Task: estimate the r2SCAN meta-GGA result for AlGeS (R-3m).
Answer: volume 22.8 Å³ per atom

Task: estimate the r2SCAN meta-GGA result for YAl2N3 (Cmc21).
Answer: volume 12.4 Å³ per atom

Q: What does r2SCAN+rVV10 give for AgCd2InS4 (Pmn21)?
A: The volume is 24.7 Å³ per atom.

Task: estimate the r2SCAN meta-GGA result for Ti5GaSn3 (P63/mcm).
Answer: volume 18.1 Å³ per atom

Task: estimate the r2SCAN+U+rVV10 result for FeTe3O7Cl (P21/c).
Answer: volume 16.6 Å³ per atom

Q: What does r2SCAN meta-GGA give for LiSc2O3 (C2/m)?
A: The volume is 10.3 Å³ per atom.

Task: estimate the DFT (PBEsol) result for Nb6Fe7 (R-3m).
Answer: volume 13.5 Å³ per atom

Task: estimate the r2SCAN meta-GGA result for MgMn8Si10O30 (P1).
Answer: volume 11.5 Å³ per atom

Task: estimate the r2SCAN meta-GGA result for CdZn4S5 (Imm2).
Answer: volume 20.6 Å³ per atom

Task: estimate the r2SCAN meta-GGA result for Ta5Ga3 (I4/mcm).
Answer: volume 16.6 Å³ per atom

Q: What does r2SCAN meta-GGA give for CaCu2S2 (P-3m1)?
A: The volume is 17.1 Å³ per atom.

Q: What does r2SCAN meta-GGA give for Co5Al4Ge (P4/mmm)?
A: The volume is 11.5 Å³ per atom.

Q: What does r2SCAN meta-GGA give for Ca3MgTe4 (R-3m)?
A: The volume is 30.9 Å³ per atom.

Task: estimate the r2SCAN meta-GGA result for BiCrTeO6 (P-31c).
Answer: volume 12.8 Å³ per atom

Task: estimate the r2SCAN meta-GGA result for MnZnGa (P63/mmc).
Answer: volume 14.6 Å³ per atom

Q: What does r2SCAN meta-GGA give for Ta2BC (Cmcm)?
A: The volume is 11.3 Å³ per atom.